FeNi₂ (P2/m)
functional: GGA-PBEsol
avg. NN distance at the Fe site (12 neighbors): 2.472 Å

Fe₁₀WCr (Cm)
functional: GGA-PBEsol
avg. NN distance at the Fe site (12 neighbors): 2.451 Å

Cu₂Ni₄Fe (C2/m)
functional: r²SCAN
avg. NN distance at the Fe site (12 neighbors): 2.495 Å

Ag₆Au₂Fe (C2/m)
functional: GGA-PBEsol
avg. NN distance at the Fe site (12 neighbors): 2.815 Å

Ni₅Fe₅Co₂ (C2/m)
functional: r²SCAN
avg. NN distance at the Fe site (12 neighbors): 2.515 Å

Fe2Pt (C2/m)
functional: GGA-PBEsol
avg. NN distance at the Fe site (12 neighbors): 2.639 Å

Fe₈PtCo₂ (C2/m)
functional: r²SCAN
avg. NN distance at the Fe site (12 neighbors): 2.623 Å